According to r²SCAN ΔSCF on r²SCAN+rVV10 geometries, a P atom (bonded to 3 Cl, and to Al of the surface) of intact adsorbed PCl3 on bare α-Al2O3 (0001) substrate (adsorbate coverage of 0.73 per nm²) (remark: not checked against measurements; at best metastable, as a reacted form is lower; less sure, as electrons probably drifted into a level that the hole pulls down) has a P 2p3/2 BE shift from P with 3 bonded Cl neighbors in PCl3 vapor of -0.40 eV and a screening contribution to the P 2p3/2 binding energy shift with respect to P bound to 3 Cl atoms in gaseous PCl3 of -1.37 eV.
According to LAK on r²SCAN geometries, an In atom (bonded to 6 O at 2.10 to 2.26 Å) in indium gallium oxide (amorphous, 3 In per 1 Ga) (quenched, defect-free, sample ID 7) (remark: such values missed their lab check, which had only other elements; a learned potential made the glass; the sign means little, as η is near 1) has a quadrupole coupling constant C_Q of ¹¹⁵In of -79 MHz.
At the rev-vdW-DF2 level, the reaction SiHCl3* → SiHCl2* + Cl* on Si-terminated tetragonal MoSi2(112) precovered with 6.5 Br per nm² (1.24 nm² cell) (remark: not checked against measurements; the surface itself rearranges; the layer rearranges into a lower form than its reference; the layer rearranges into a higher form than its reference, and a lower one may exist; the layer has a lower arrangement that the search missed) shows a reaction energy for separately adsorbed reactants and products of 0.10 eV.
At the r²SCAN+rVV10//rev-vdW-DF2 level, Ni(CH2CHCH2)2 on δ-Ni2Si(100) in the b < a < c setting, Ni-terminated, precovered with CH3 (6.7 nm⁻²) (1.05 nm² of surface per periodic cell) (remark: the same calculation in rev-vdW-DF2 missed its lab check on clean surfaces; it binds differently on the clean surface) shows an adsorption energy relative to that on the clean surface (positive = destabilized) of 2.81 eV.
According to r²SCAN ΔSCF, the vacancy–Ge complex (VC–GeSi) in 4H-CSi (4H polytype, charge -2, on the C site with 4 Si at 1.89 Å and the Si site with 4 C at 1.89 to 1.90 Å, atom: C with 3 Si at 1.86 to 1.88 Å and 1 Ge at 2.04 Å, 2.0 Å from the defect) (remark: such values missed their lab check) has a ΔEB(C 1s) relative to the same site in the perfect lattice of -0.78 eV, a C 1s BE shift referenced to the mean over C sites in the pristine host of -0.75 eV, an initial-state component of the carbon 1s XPS chemical shift, referenced to the same crystallographic site in the defect-free host of -0.55 eV and a final-state relaxation contribution to the C 1s BE shift from the perfect-lattice value at the same site of -0.23 eV.
According to DFT-LDA, monoclinic (P21/c) Hf0.25Zr0.75O2 with Si on 3.12% of the cation sites (stress-free, one quasi-random Zr24Hf7SiO64 cell) (remark: not checked against measurements) has a mean optical dielectric constant of 5.16.
According to DFT (PBEsol), a single Rh adatom at an A step (with a square microfacet) of Pt(111) (remark: functionals disagree on its spin) has a distance to the closest Pt atom at the foot of the step of 2.54 Å, an atoms-in-molecules (Bader) charge at the step foot of 0.21 e and an absolute Hirshfeld spin moment at the foot of the step of 0.00 Bohr magnetons.
According to RPBE on rescaled rev-vdW-DF2 geometries, interstitial Si beneath the N-terminated (10-11) surface of ε-TaN (Si areal density 1.2 nm⁻², energetically preferred site between 2.15 and 4.3 Å deep) (remark: the same calculation in rev-vdW-DF2 missed its lab check on pure metals; a host atom moved far off its site; metastable, as a structure with a displaced host atom lies over 1 eV lower) has an absorption energy (Si taken from solid Si, negative if exothermic) of 7.42 eV and a relative energy (on-surface silicon taken as zero) of 7.70 eV.
According to harmonic transition-state theory on optB88-vdW//rev-vdW-DF2, Si3H8* → SiH3SiHSiH3* + H* on the Si-terminated Mo3Si(110) surface with 3.7 PF3/nm² preadsorbed (1.35 nm² of surface per periodic cell) (remark: the same calculation in rev-vdW-DF2 missed its lab check on clean surfaces' barriers; the layer rearranges into a higher form than its reference, and a lower one may exist; the barrier may be too high, as the path starts above the reactants' lowest state) has a log10(k1/s⁻¹), forward step, T = 200 °C of 3.7, a log10(k1/s⁻¹), forward step, T = 300 °C of 5.3, a log10(k1/s⁻¹), forward step, T = 400 °C of 6.5 and a lg(k_rev/s⁻¹) at 300 °C, site-normalised, unit coverages of 2.4.
At the r²SCAN ΔSCF on HSE06 geometries level, a Si atom (bonded to 1 P at 2.33 Å and 3 Si at 2.35 to 2.37 Å; bonded to the added P; 1.8 Å into the Si from the Si/SiO2 interface at the channel's lower face) at a Si dangling bond (backed by two Si and one O) with P in place of the Si (charge 0; 0.3 Å into the Si from the Si/SiO2 interface at the channel's lower face) in a stack of La-doped HfO2/SiO2 dielectric stack on the (001) surface of silicon (remark: atoms' shifts narrowly missed their lab check; one small model of the interface; the frozen core made Si's shifts 12% too large in test molecules) shows a XPS binding-energy shift of Si 2p from the same atom's defect-free value of 0.27 eV.
At the r²SCAN+rVV10//rev-vdW-DF2 level, the decomposition of adsorbed TiCl4 to adsorbed TiCl3 and adsorbed Cl on silicon-terminated C54 TiSi2(111) with 5.9 preadsorbed iodine atoms per square nanometer (1.36 nm² of surface per periodic cell) (remark: the same calculation in rev-vdW-DF2 missed its lab check on clean surfaces' barriers; the layer has a lower arrangement that the search missed; only an estimate, as no saddle converged; it binds differently on the clean surface) shows a ΔΔE_TS (covered − clean, each vs. gas phase) of 0.62 eV.
According to rev-vdW-DF2 on r²SCAN+rVV10 geometries, the reaction Si-H + HBr → Si-Br + H2 of one molecule with one Si-H bond in hydrogenated amorphous silicon carbide (SiC:H) with 42% H (modelled as Si40C44H60) (at one 1.5 Å bond picked for a low transition state, with the attacked Si bonded to 1 H and 3 C, and the leaving H to 1 Si) (remark: barely checked against measurements; the glass is a bond-switching model; probably about 0.2 eV too low, to judge by coupled cluster on molecules) has an energy of the activated complex relative to the free gas and the bare glass of 0.39 eV.
According to r²SCAN+rVV10, an individual Al atom on an uncovered GaAs(110) substrate has a shortest adatom–Ga bond length at the saddle point of the hop with the lowest activation energy of 2.63 Å, a vertical distance above the clean surface's outermost atom at the saddle of the minimum-barrier hop of 1.18 Å, a q_Bader at the saddle point of the easiest hop of 0.68 e and a size of the adatom's Hirshfeld spin moment at the activated state of the easiest hop of 0.49 Bohr magnetons.
At the HSE06 hybrid DFT level, a vacant N site near the interface of SiO2 on both polar faces of GaN (0.7 Å into the GaN from interface 2, the N face, (000-1), of GaN against SiO2, at a site bonded to 3 Ga + 1 Si, Fermi level at the VBM of GaN, against N2 molecules) (remark: one site in one model; the defect moves or rebonds away from this site; includes a wider rearrangement of the stack; not checked against measurements) shows a formation energy of the defect with charge q = +3 of -2.55 eV.
At the PBE0-D3(BJ)//ωB97X-D3(BJ) level, the product complex of the gas-phase oxygen transfer Rh(MeCp) + N2O → RhO(MeCp) + N2 (triplet multiplicity) (remark: not checked against measurements) shows a H_rel (298 K, separated reactants as zero) of -229.1 kJ/mol.
According to r2SCAN meta-GGA, an O atom (neighbours Ga at 1.93 Å (which has 3 O), Ga at 1.93 Å (4 O), Zn at 1.96 Å (4 O), In at 2.53 Å (6 O); 2.78 Å from the defect) at an O vacancy holding one H (charge +1; as H on metal; the missing O was bonded to 1 In, 2 Ga and 1 Zn; nearest metals Ga at 1.8 Å, In at 2.3 Å, Ga at 2.8 Å, Zn at 2.9 Å and Zn at 3.2 Å) in amorphous phase of In-Ga-Zn-O with 1:4:1 cation stoichiometry (remark: not checked against measurements; a learned potential made the glass; without the cell's charged background, about 0.2 eV higher per unit of positive charge; with the core hole its sign may differ) has an initial-state O 1s core-level binding energy shift relative to the O average in the defect-free film of 0.92 eV and a change in the atom's initial-state O 1s binding energy on introducing the defect of 1.46 eV.